Calculated properties

Within HSE06 on r²SCAN geometries, a Ga atom (bonded to 4 O; to 5 O without the defect; 2.02 Å from the defect) at an O vacancy (charge +2; the missing O was bonded to 1 In and 2 Ga; nearest metals Ga at 2.0 Å, Ga at 2.3 Å, In at 2.5 Å, Ga at 2.9 Å and Ga at 3.1 Å) in amorphous In-Ga mixed oxide with a molar In-to-Ga ratio of 1:2 (remark: such values missed their lab check; a learned potential made the glass) is found to have a ⁷¹Ga quadrupole coupling constant (C_Q) of 16.3 MHz. A defect pair of substitutional silicon on the aluminum site and substitutional carbon on the aluminum site (Si_Al–C_Al) in alpha-Al2O3 (space group No. 167) (charge -1, C1 symmetry, atom: the defect's C, with 2 O and 1 Si as neighbours) was studied in DFT (r2SCAN), where its highest local vibrational mode (LVM) frequency with only this atom allowed to move equals 1018 1/cm, its ν̃_E (intermediate-stiffness axis, all other atoms fixed) equals 762 1/cm and its Einstein-oscillator wavenumber ν̃_E for one atom vibrating along its axis of smallest force constant in an otherwise rigid lattice equals 636 1/cm. Substitutional bromine on the sulfur site (Br_S) in ordered ZnSe0.25S0.75 (space group No. 215) (alloy with ordered site occupancies) was studied in HSE06 + a hydrogenic model with r²SCAN's band mass (remark: the host's gap may be too narrow; this method missed its lab check), where its trap level E_t − E_v (+1/0) equals 3.00 eV and its trap depth E_c − E_t (+1/0) equals 0.03 eV. Within DFT (PBEsol), a single molybdenum adatom on the (111) surface of copper with quarter-monolayer iodine coverage (remark: the same calculation in r2SCAN+rVV10 missed its lab check on metal adatoms; the adatom is only metastable, as it can enter the surface; the adatom is metastable, as it's lower once it enters or rearranges the surface; the added element's arrangement is assumed) is found to have an energy change on adsorbing an isolated atom on the surface (negative if bound) of -4.186 eV. An ordered monolayer of the sulfonic acid C8H18O3S (R-SO3H → RSO3* + ½ H2, R = octyl) on adsorbate-free Ni(111) surface was studied in rev-vdW-DF2 (remark: not checked against measurements; a small difference, which magnifies errors), where its incremental reaction energy per added molecule (3.21 → 3.85 nm⁻², negative if exothermic) equals -1.3 eV and its incremental reaction energy per added molecule (3.85 → 4.81 nm⁻², negative if exothermic) equals -1.9 eV. Within hybrid DFT (HSE06), a defect pair of a copper interstitial and substitutional carbon on the oxygen site (Cu_i–C_O) in α-quartz SiO2 (net magnetization 1 μB (q = 0), 0 μB (q = -1), metastable geometry for q = 0) (remark: such values missed their lab check) is found to have an E(q = 0, R_eq of q = -1) − E(q = 0, R_eq of q = 0) of 1.35 eV and an E(q = -1, R_eq of q = 0) − E(q = -1, R_eq of q = -1) of 1.24 eV. An iron interstitial (Fe_i) in zincblende GaAs (charge +1, spin 3/2, about C3v symmetry, nucleus: Ga with 4 As at 2.39 to 2.50 Å and 1 Fe at 2.62 Å, 2.62 Å from the atom with the most spin) was studied in hybrid DFT (HSE06) (remark: the isotropic part lacks core polarization), where its smallest-magnitude principal value of the ⁶⁹Ga hyperfine tensor equals -20.2 MHz, its ⁶⁹Ga principal hyperfine coupling constant (second largest in magnitude) equals -20.2 MHz and its principal value of A(⁶⁹Ga) with the greatest magnitude equals -20.9 MHz. Within DFT (r2SCAN), substitutional nitrogen on the oxygen site (N_O) in hexagonal La2O3 (space group No. 164) (total spin moment of 1 μB in the +2 charge state and 0 μB in the +1 charge state) (remark: one charge is never the lowest (negative U); such barriers missed their lab check, and real ones can be far lower) is found to have a classical electron trapping barrier from configuration-coordinate potential energy curves, defect charge +2 before capture of 0.86 eV and an electron capture barrier from Marcus theory (initial charge state +2) of 0.66 eV. An unsupported (100) film with a thickness of 1.1 nm, made of Al2 Cu1 (space group No. 140) (11 atomic planes, both surfaces truncated at the Al plane 1.09 Å above the next Al plane, ordered array of 3.5 H adatoms per nm² on the upper surface, current in the [001] direction at 300 K) was studied in DFT (r2SCAN) (remark: not checked against measurements; partly reconstructed from the ideal cut), where its ballistic-limit G/W equals 11.3 G₀/nm, its area-specific ballistic conductance G_bal/A equals 0.796 ×10¹⁵ S/m², its ballistic conductance per area normalized to the bulk value equals 0.714, its electrical conductivity normalized to the bulk value for the same constant relaxation time equals 0.543 and its ballistic conductance relative to the clean film along the same crystal direction equals 0.849. the aqueous oxidation of the Ge-H bond of Ge(GeH3)3-H (a cluster model of germanium) by peracetic acid with HF (one-step oxidation mechanism, with 3 additional explicit waters, etchant as a preformed complex at 1 M) was studied in ωB97M-V/SMD//B3LYP-D4 (remark: this method missed its lab check; B3LYP-D4 and ωB97M-V disagree, so the saddle may be misplaced; probably too high, as this functional overestimates saddles with a long O-O bond; ωB97M-V's barriers for Ge and SiGe are far above those from measured etch rates), where its ΔG‡(25 °C, largest rise from reactants or any earlier minimum) equals 117.0 kJ/mol and its log10 of the reaction rate per bond in 1/s from the Eyring equation at 25 °C with the preassociated etchant complex at 1 M equals -7.7. a shorted FeCAP made of (001)-oriented Pca21 Hf0.5Zr0.5O2 and (111)-oriented, titanium-terminated TiN electrodes (8 cation planes thick, ordered alloy, rock-salt TiN strained to the film, abrupt single-domain model, polarization relative to cubic fluorite, Nb in place of the metal of the electrode's first plane at the top interface, polarized away from the top interface) was studied in spin-polarized r²SCAN+rVV10 on geometries relaxed without spin (remark: the same calculation in HSE06 missed its lab check; the film became distorted at an interface), where its E_C − E_F at the interface that the polarisation points away from equals 1.00 eV, its electron Schottky barrier height with polarization pointing toward the interface equals 0.39 eV, its hole barrier Φ_h at the interface with negative bound polarization charge equals 3.58 eV and its p-type Schottky barrier with polarisation pointing towards the interface equals 4.19 eV. Within hybrid DFT (HSE06), indium substituting for hafnium near the interface of amorphous HfO2 on amorphous InGa3Zn2O8 (0.6 Å deep in the a-HfO2 layer measured from interface 2, bonded to 6 O) (remark: one site in one model; a metastable level; includes a wider rearrangement of the stack; involves a charge at which the stack's own anions bond to each other; not converged with the cell's size; this method missed its lab check) is found to have a +1/0 CTL referenced to the VBM of amorphous InGa3Zn2O8 of 2.26 eV, a conduction band minimum of amorphous InGa3Zn2O8 minus the (+1/0) charge transition level of 0.60 eV, a +1/0 CTL referenced to the VBM of amorphous HfO2 of 2.19 eV and a conduction band minimum of amorphous HfO2 minus the (+1/0) charge transition level of 3.36 eV. Within transition-state theory on rev-vdW-DF2 with r²SCAN+rVV10's prefactor, an individual Fe atom on an uncovered AlN(10-10) substrate (remark: the same calculation in r2SCAN+rVV10 missed its lab check on barriers) is found to have a Γ_hop per path in the second easiest direction at 25 °C of 1.6e-08 s⁻¹, a Γ_hop per path in the second easiest direction at 100 °C of 0.00022 s⁻¹, a Γ_hop per path in the second easiest direction at 250 °C of 11 s⁻¹ and a Γ_hop per path in the second easiest direction at 400 °C of 4700 s⁻¹. The reaction Nb-O + H2 → Nb-H + H-O of one molecule with one Nb-O bond in glassy Nb2O5 (for cleavage of one 3.99 Å bond selected for a low transition-state energy, where the attacked Nb has 6 O neighbors and the departing O has 2 Nb neighbors, with angles of 55° and 167° to the bond at that O) was studied in r²SCAN on r²SCAN+rVV10 geometries (remark: the same calculation in r2SCAN+rVV10 missed its lab check on reaction energies; a learned potential made the glass; other bonds change too; the search is unsure in glasses with a metal; reducing the cations instead may be far more favourable; the attacked bond doesn't fully break; counted from a lower form of the glass), where its reaction energy ΔE referenced to the isolated molecule and the bare glass, negative if favorable equals 0.42 eV. Within r²SCAN with HSE06 band edges, substitutional barium on the strontium site (Ba_Sr) in cubic SrTiO3 (space group No. 221) (chemical potentials referenced to the elemental phases) (remark: not checked against measurements) is found to have a formation energy with the Fermi level at midgap of 0.33 eV and a defect charge state q (E_F at midgap) of 0.00 e. inward migration of N at the Al3Ti(110) surface with Al termination (N overlayer of areal density 5.7 nm⁻² (4 atoms per cell), most weakly held atom penetrating from its optimal site no more than 2.15 Å beneath the surface to its optimal site 2.15 to 5 Å beneath it, remainder left adsorbed) was studied in RPBE on rescaled rev-vdW-DF2 geometries (remark: not checked against measurements; a lower route may have been missed), where its ZPE-uncorrected overall barrier equals 1.11 eV. Within HSE06 on r²SCAN+rVV10 geometries, (Mg,Mo)-codoped HfO2 in the non-polar Pbcn phase, with Mg on 6.25% and Mo on 6.25% of cation sites (unstressed, disorder represented by a single Hf28Mg2Mo2O64 quasirandom cell) (remark: not checked against measurements) is found to have a HOMO energy relative to the polar Pca2_1 phase, anion-aligned of -0.28 eV and an E_CBM − E_CBM(polar Pca21 phase), aligned at the anions of 0.05 eV. gaseous NbH3 (name: niobium trihydride) was studied in G0W0@ωB97X-D3(BJ)//ωB97X-D3(BJ) (remark: not checked against measurements; a structure keeps a stray imaginary mode), where its binding energy of occupied level 1 counted down from the HOMO, degenerate levels counted once equals 8.4 eV, its binding energy of occupied level 2 counted down from the HOMO, degenerate levels counted once equals 10.4 eV, its binding energy of occupied level 3 counted down from the HOMO, degenerate levels counted once equals 10.7 eV and its binding energy of occupied level 4 counted down from the HOMO, degenerate levels counted once equals 11.5 eV. Within DFT (r2SCAN), an O atom (bonded to 3 Ga; 3.45 Å from the defect) at an O vacancy with two H 2.7 and 4.2 Å away (charge +2; as one H on metal and a hydroxyl; the missing O was bonded to 3 Ga; the metals nearest to the vacant site are Ga at 2.0 Å, Ga at 2.1 Å, Ga at 2.4 Å, Ga at 2.8 Å and Ga at 3.4 Å) in amorphous Ga-Zn mixed oxide with a molar Ga-to-Zn ratio of 5:1 (remark: such values missed their lab check; a learned potential made the glass) is found to have a ¹⁷O C_Q of 5.76 MHz and an EFG asymmetry parameter η of 0.32. Within DFT (r2SCAN), O on S's site next to interstitial H in 2H-MoS2 (space group P63/mmc) (2H polytype, at the measured lattice, charge 0, Cs symmetry, local vibrational mode: the 4th highest of 4) (remark: may lie within the host's longitudinal optical band) is found to have a fractional contribution of the defect's oxygen atom to the kinetic energy of the mode of 0.63, a kinetic energy fraction of the mode localized on the larger contributor of the 2 Mo neighbors at 2.15 Å from the defect O of 0.08, a fraction of the mode's kinetic energy on a Mo atom 2.15 Å from the defect's O atom (smaller fraction of 2 such atoms) of 0.08, a fractional contribution of the defect's hydrogen atom to the kinetic energy of the mode of 0.03 and an angle between the c axis and the displacement of the defect O atom of 24 °. Within LAK with a full core hole on r²SCAN geometries, the O atom (of those within 4 Å) whose 1s level changes most at an O vacancy (charge +2) in non-crystalline InGaZnO4 (remark: such values missed their lab check; a learned potential made the glass; some sites include a lasting rearrangement of the glass) is found to have an O K-edge XAS onset energy averaged over the 11 sites coordinated by 1 In, 1 Ga and 2 Zn (at a cross section of 0.25 Mb, broadened by 1 eV, aligned to the experimental ZnO peak) of 532.09 eV, a normalized first moment of the O K-edge absorption spectrum over 528–548 eV (1 eV broadening, calibrated to the measured ZnO peak, 71-site average) of 538.41 eV, a center of gravity of the O K-edge absorption spectrum between 528 and 548 eV (broadened by 1 eV, calibrated against the measured peak of ZnO, lowest of 71 sites) of 537.91 eV, a spectral centre of mass of the O K-edge absorption (528 to 548 eV, 1 eV smearing, calibrated using the measured peak of ZnO, maximum among 71 sites) of 539.00 eV and an O K-edge centroid scatter (1σ, 71 sites) of 0.26 eV. Within transition-state theory with Eckart tunneling on ωB97M-V//ωB97X-D3(BJ), CrO2Cl2(g) + (CH3)2NNH2(g) → CrO2(CH3N(CH3)NH)Cl(g) + HCl(g) (remark: this method missed its lab check on rates; part of the path wasn't followed, so the barrier may be higher) is found to have a log10 k at 100 °C (high-pressure limit, k in cm³ molecule⁻¹ s⁻¹) of -19.6, a log10 k at 200 °C (high-pressure limit, k in cm³ molecule⁻¹ s⁻¹) of -18.8, a log10 k at 300 °C (high-pressure limit, k in cm³ molecule⁻¹ s⁻¹) of -18.2 and a log10 k at 400 °C (high-pressure limit, k in cm³ molecule⁻¹ s⁻¹) of -17.8. Within hybrid DFT (HSE06), a defect pair of the gallium vacancy and substitutional calcium on the gallium site (V_Ga–Ca_Ga) in monoclinic Ga2O3 (charge -1, spin 1/2, on the Ga site with 4 O at a mean 1.84 Å and the Ga site with 6 O at a mean 2.00 Å, about C1 symmetry, nucleus: O with 1 O at 1.30 Å, 1 Ga at 2.18 Å and 1 Ca at 2.37 Å, with the most spin) (remark: the sign means little, as η is near 1) is found to have a ¹⁷O C_Q of 15.1 MHz and an EFG asymmetry parameter η of 0.91. the HI* + O* → OH* + I* step on the mixed Mo/Si-terminated tetragonal MoSi2 (110) surface was studied in harmonic transition-state theory on RPBE//rev-vdW-DF2, where its 200 °C forward rate constant per site at unit coverages, log10(k/s⁻¹) equals 11.8, its 300 °C forward rate constant per site at unit coverages, log10(k/s⁻¹) equals 11.8, its 400 °C forward rate constant per site at unit coverages, log10(k/s⁻¹) equals 11.9 and its log₁₀(k_−1/s⁻¹), reverse step, per site with θ = 1 for each reacting adsorbate, T = 300 °C equals 6.0.